formula	symmetry	system	method	remark	energy relative to the P1 order with 50% unlike pairs [meV/atom]
Cu3AgAl3	P1	42% unlike-species pairs, P1 ordering	r2SCAN+SOC	doubtful: it includes the strain energy of another functional's geometry	1.360
FrCs3H4O4	P1	40% unlike-species pairs, P1 ordering	r2SCAN+SOC	doubtful: it includes the strain energy of another functional's geometry	-0.249
Ni2BrCl3	P-1	P-1 order with 50% unlike pairs	B3LYP	doubtful: it includes the strain energy of another functional's geometry	-1.431
ZnGa2SeTe3	C2	-	PBEsol+D3(BJ)	doubtful: it includes the strain energy of another functional's geometry	-0.871
InGa3Al2As2Sb4	P1	36% unlike-species pairs, P1 ordering	HSE06 hybrid DFT	-	6.688
Fe4As3PSe4	P1	40% unlike-species pairs, P1 ordering	SCAN+rVV10	doubtful: it includes the strain energy of another functional's geometry	-1.006
ZnIn3AsSe4	P1	39% unlike-species pairs, P1 ordering	PET-OMAD-S (machine-learned potential)	-	9.422
BaAu2SiS3Se	C2	C2 order with 50% unlike pairs	HSE06 hybrid DFT	-	-0.628